With PBE+D3(BJ), we obtain for WTi2ReS8 (space group P-6m2) (remark: doubtful) a mean density of states in a window of roughly ±0.4 eV centred on E_F of 0.368 states/eV per atom, a spin polarization P close to the Fermi level of 12.37 % and a maximum site-projected spin moment of 0.369 Bohr magnetons.

With GGA-PBEsol, we obtain for SnNa2CPO7 (space group No. 11) a mean density of states in a window of roughly ±0.4 eV centred on E_F of 0.162 states/eV per atom.

Calculations on Cr2CN (space group No. 166) (spins alternating (0001) planes) with GGA-PBEsol (remark: doubtful) yield a mean density of states in a window of roughly ±0.4 eV centred on E_F of 0.884 states/eV per atom.

Calculations on Sn2V (space group No. 70) with LDA yield a mean density of states in a window of roughly ±0.4 eV centred on E_F of 0.688 states/eV per atom.

With GGA-PBE, we obtain for Mo4GaSe8 (space group F-43m) (-0.8% biaxial strain in the (001) plane) (remark: doubtful) a mean density of states in a window of roughly ±0.4 eV centred on E_F of 0.369 states/eV per atom.

With GFN1-xTB (tight binding), we obtain for Ti3NbO8 (space group No. 10) a mean density of states in a window of roughly ±0.4 eV centred on E_F of 0.338 states/eV per atom and a relative energy vs. the C2/m polymorph of -20.82 meV atom⁻¹.

Calculations on SbGaAl6N8 (space group No. 6) with r2SCAN+rVV10 yield a mean density of states in a window of roughly ±0.4 eV centred on E_F of 0.061 states/eV per atom.

With GGA-PBEsol, we obtain for PdSe (space group No. 84) (-1.2% uniaxial strain along [110]) a mean density of states in a window of roughly ±0.4 eV centred on E_F of 0.223 states/eV per atom, an E(ε) − E(0) of 0.638 meV atom⁻¹ and a σ_uniaxial (tensile > 0) of -0.804 GPa.

With r²SCAN, we obtain for Sn4NbS8Se2 (space group No. 156) a mean density of states in a window of roughly ±0.4 eV centred on E_F of 0.162 states/eV per atom.

With GGA-PBE, we obtain for Mo3Ti3C4Si2 (space group No. 164) a mean density of states in a window of roughly ±0.4 eV centred on E_F of 0.530 states/eV per atom.

Calculations on Nb3MoCo8 (space group P-4m2) with GGA-PBEsol yield a mean density of states in a window of roughly ±0.4 eV centred on E_F of 1.641 states/eV per atom and a maximum site-projected spin moment of 0.000 Bohr magnetons.

With WC, we obtain for NbTaTiC3 (space group No. 164) (P-3m1 order with 0% unlike pairs) a mean density of states in a window of roughly ±0.4 eV centred on E_F of 0.307 states/eV per atom.

Calculations on CuAgRbBr4 (space group No. 119) with GGA-PBEsol yield a mean density of states in a window of roughly ±0.4 eV centred on E_F of 0.197 states/eV per atom.

Calculations on NbReS2Te2 (space group Pm) with r2SCAN+rVV10 yield a mean density of states in a window of roughly ±0.4 eV centred on E_F of 0.420 states/eV per atom.

Calculations on NbHfAl4C5 (space group No. 160) (on the lattice of Al4HfZrC5) with GGA-PBEsol yield a mean density of states in a window of roughly ±0.4 eV centred on E_F of 0.207 states/eV per atom.

With LDA, we obtain for Ta2Pt2SSe7 (space group Pm) a mean density of states in a window of roughly ±0.4 eV centred on E_F of 0.368 states/eV per atom.